## Cl on O's site in amorphous InGaZnO4 of low density (4.75 g/cm³)
hybrid DFT (HSE06) results
remark: a learned potential made the glass; not checked against measurements; the sites that gave a value needn't be typical
site-to-site standard deviation of the oxygen vacancy filling energy (from ½Cl2, charge 0 → +1, EF at the conduction band minimum): 0.39 eV
site-to-site standard deviation of the oxygen vacancy filling energy (from ½Cl2, charge +2 → +1, EF at the conduction band minimum): 0.84 eV

## chlorine-on-oxygen substitutional defect in amorphous indium-gallium-zinc oxide (In:Ga:Zn molar ratio of 2:1:2)
DFT (r2SCAN) results
remark: a learned potential made the glass; not checked against measurements
site-to-site standard deviation of the oxygen vacancy filling energy (from ½Cl2, charge 0 → +1, EF at the conduction band minimum): 0.36 eV
site-to-site standard deviation of the oxygen vacancy filling energy (from ½Cl2, charge +2 → +1, EF at the conduction band minimum): 0.54 eV

## chlorine-on-oxygen substitutional defect in amorphous indium-gallium-zinc oxide (In:Ga:Zn molar ratio of 2:3:1)
hybrid DFT (HSE06) results
remark: a learned potential made the glass; not checked against measurements; the sites that gave a value needn't be typical
site-to-site standard deviation of the oxygen vacancy filling energy (from ½Cl2, charge 0 → +1, EF at the conduction band minimum): 0.63 eV
site-to-site standard deviation of the oxygen vacancy filling energy (from ½Cl2, charge +2 → +1, EF at the conduction band minimum): 0.59 eV

## substitutional F on the O site in amorphous In-Ga-O (In:Ga = 3:1)
HISS results
remark: a learned potential made the glass; not checked against measurements; the sites that gave a value needn't be typical
site-to-site standard deviation of the oxygen vacancy filling energy (from ½F2, charge 0 → +1, EF at the conduction band minimum): 0.39 eV

## F on O's site in amorphous In-Ga-Zn oxide (In:Ga:Zn = 1:1:4)
hybrid DFT (HSE06) results
remark: a learned potential made the glass; not checked against measurements; the sites that gave a value needn't be typical
site-to-site standard deviation of the oxygen vacancy filling energy (from ½F2, charge 0 → +1, EF at the conduction band minimum): 0.30 eV
site-to-site standard deviation of the oxygen vacancy filling energy (from ½F2, charge +2 → +1, EF at the conduction band minimum): 0.18 eV

## chlorine-on-oxygen substitutional defect in amorphous indium-gallium-zinc oxide (In:Ga:Zn molar ratio of 5:1:3)
HSE06 (relaxed in HSE06) results
remark: a learned potential made the glass; not checked against measurements; the sites that gave a value needn't be typical
site-to-site standard deviation of the oxygen vacancy filling energy (from ½Cl2, charge 0 → +1, EF at the conduction band minimum): 0.55 eV
site-to-site standard deviation of the oxygen vacancy filling energy (from ½Cl2, charge +2 → +1, EF at the conduction band minimum): 0.86 eV

## chlorine-on-oxygen substitutional defect in amorphous indium-gallium-zinc oxide (In:Ga:Zn molar ratio of 1:3:2)
HSE06 (relaxed in HSE06) results
remark: a learned potential made the glass; not checked against measurements
site-to-site standard deviation of the oxygen vacancy filling energy (from ½Cl2, charge 0 → +1, EF at the conduction band minimum): 0.48 eV
site-to-site standard deviation of the oxygen vacancy filling energy (from ½Cl2, charge +2 → +1, EF at the conduction band minimum): 0.61 eV

## nitrogen-on-oxygen substitutional defect in amorphous indium-gallium-zinc oxide (In:Ga:Zn molar ratio of 1:1:2)
DFT (r2SCAN) results
remark: a learned potential made the glass; not checked against measurements, and a related check on crystals missed
site-to-site standard deviation of the oxygen vacancy filling energy (from ½N2, charge 0 → -1, EF at the conduction band minimum): 0.47 eV
site-to-site standard deviation of the oxygen vacancy filling energy (from ½N2, charge +2 → -1, EF at the conduction band minimum): 0.56 eV

## substitutional Cl on the O site in amorphous In-Ga-O (In:Ga = 1:2)
HISS results
remark: a learned potential made the glass; not checked against measurements
site-to-site standard deviation of the oxygen vacancy filling energy (from ½Cl2, charge 0 → +1, EF at the conduction band minimum): 0.95 eV
site-to-site standard deviation of the oxygen vacancy filling energy (from ½Cl2, charge +2 → +1, EF at the conduction band minimum): 0.89 eV

## N on O's site in amorphous In-Ga-Zn oxide (In:Ga:Zn = 10:1:1)
DFT (r2SCAN) results
remark: a learned potential made the glass; not checked against measurements, and a related check on crystals missed; the sites that gave a value needn't be typical
site-to-site standard deviation of the oxygen vacancy filling energy (from ½N2, charge 0 → -1, EF at the conduction band minimum): 0.51 eV
site-to-site standard deviation of the oxygen vacancy filling energy (from ½N2, charge +2 → -1, EF at the conduction band minimum): 0.67 eV

## fluorine-on-oxygen substitutional defect in amorphous indium-gallium-zinc oxide (In:Ga:Zn molar ratio of 2:1:1)
DD-PBE0 results
remark: a learned potential made the glass; not checked against measurements
site-to-site standard deviation of the oxygen vacancy filling energy (from ½F2, charge 0 → +1, EF at the conduction band minimum): 0.31 eV
site-to-site standard deviation of the oxygen vacancy filling energy (from ½F2, charge +2 → +1, EF at the conduction band minimum): 0.43 eV

## chlorine-on-oxygen substitutional defect in amorphous indium-gallium-zinc oxide (In:Ga:Zn molar ratio of 4:1:1)
DFT (r2SCAN) results
remark: a learned potential made the glass; not checked against measurements; the sites that gave a value needn't be typical
site-to-site standard deviation of the oxygen vacancy filling energy (from ½Cl2, charge +2 → +1, EF at the conduction band minimum): 0.69 eV

## Cl_O in a-In2O3
HSE06 (relaxed in HSE06) results
remark: a learned potential made the glass; not checked against measurements; the sites that gave a value needn't be typical
site-to-site standard deviation of the oxygen vacancy filling energy (from ½Cl2, charge +2 → +1, EF at the conduction band minimum): 0.26 eV